Simulation summary

Task: estimate the OFR2 result for PdTe4 [No. 2].
Answer: electronic DOS in a window of about ±0.4 eV centered on the Fermi energy 0.549 states/eV per atom